At the transition-state theory on HSE06-D3(BJ)//r2SCAN+rVV10 level, the reaction O-W(NtBu)2(NMe2)* + H2S → O-W(NtBu)2(SH)* + HNMe2 (co-reactant's ligand exchange; following O-H* + W(NtBu)2(NMe2)2 → O-W(NtBu)2(NMe2)* + HNMe2; the grafted W is bonded to one O of the surface) on α-cristobalite SiO2(101) with 4.9 single silanols per nm² (1.63 nm² cell) (remark: r2SCAN+rVV10 missed its lab check on barriers; a lower path may exist) shows a base-10 log of the elementary-step rate constant, in s⁻¹, from the adsorbed initial state at 300 °C of 2.8 and a base-10 log of the elementary-step rate constant, in s⁻¹, from the adsorbed initial state at 400 °C of 4.2.